DFT results

| formula | symmetry | system | method | result |
|---|---|---|---|---|
| Sc₃AlN₂ | No. 194 | (20-21) face | r²SCAN | specific surface energy 1.50 J/m2 |
| Y₄Se₅ | No. 87 | - | r²SCAN | enthalpy of formation -2.15 eV atom⁻¹ |
| LiCuO₂ | No. 62 | - | r²SCAN | mean specific surface energy of the Wulff polyhedron 0.64 J/m2; area fraction of the dominant facet family in the Wulff shape 53 %; equilibrium morphology flatness 1.62; elongation of the equilibrium crystal habit 2.49; ECS sphericity 0.73; formation energy at a particle size of 5 nm -1.183 eV atom⁻¹ |
| Y6O6(CN2)2Te | P-3m1 | - | DD-RSH-CAM with spin-orbit coupling | theoretical E_g 1.75 eV |
| Hf₁₁MoN₁₆ | No. 3 | - | HSEsol | largest atom-resolved magnetic moment 0.97 μB; saturation magnetisation μ_0M_s 0.00 T |
| CsRb₂Br₂Cl | No. 139 | - | HSE06 | theoretical E_g 5.62 eV |
| YSbCl3 | P-3 | - | r2SCAN+rVV10 | theoretical E_g 1.15 eV |
| NiCu₂N | No. 123 | (102) face | r²SCAN | work function φ 5.04 eV |